First-principles data

r2SCAN+rVV10 shifted to the HSE06 gap predicts that tetragonal RbNaTl<sub>2</sub>Cl<sub>8</sub> (I-4, #82) has an onset of direct absorption at 1 per μm of 3.53 eV, a computed onset above band gap of 0.02 eV, an onset of direct absorption at 10 per μm of 3.95 eV, a direct absorption at 589 nm of 0.00 per μm and an efficiency of an ideal solar cell 0.5 μm thick by direct absorption of 1.1 %.

r2SCAN shifted to the HSE06 gap gives KNaAmTaO5 (P4/nmm) an onset of direct absorption at 1 per μm of 3.76 eV, a computed onset above band gap of 0.11 eV, an onset of direct absorption at 10 per μm of 5.99 eV, a direct absorption at 589 nm of 0.00 per μm and an efficiency of an ideal solar cell 0.5 μm thick by direct absorption of 0.3 %.

r2SCAN shifted to the HSE06 gap gives monoclinic BaSrGeO<sub>4</sub> (P2<sub>1</sub>/m, #11) an onset of direct absorption at 1 per μm of 5.58 eV, a computed onset above band gap of 0.09 eV, an onset of direct absorption at 10 per μm of 6.49 eV, a direct absorption at 589 nm of 0.00 per μm and an efficiency of an ideal solar cell 0.5 μm thick by direct absorption of 0.0 %.

r2SCAN shifted to the HSE06 gap gives Y4Ga2O9 (Pbcn) an onset of direct absorption at 1 per μm of 5.28 eV, a computed onset above band gap of 0.07 eV, an onset of direct absorption at 10 per μm of 6.27 eV, a direct absorption at 589 nm of 0.00 per μm and an efficiency of an ideal solar cell 0.5 μm thick by direct absorption of 0.0 %.